| formula | symmetry | system | theory | magnetic moment per 2-atom cell at 0% tensile strain [μ_B] | magnetic moment per 2-atom cell at 1% tensile strain [μ_B] | magnetic moment per 2-atom cell at 2.5% tensile strain [μ_B] | magnetic moment per 2-atom cell at 5% tensile strain [μ_B] | magnetic moment per 2-atom cell at 6.2% tensile strain [μ_B] | magnetic moment per 2-atom cell at 7.5% tensile strain [μ_B] |
|---|---|---|---|---|---|---|---|---|---|
| cobalt | P6$_3$/mmc, #194 | under [10$\bar{1}$1] uniaxial tensile stress | PBEsol | 3.14 | 3.15 | 3.16 | 3.19 | 3.2 | 3.21 |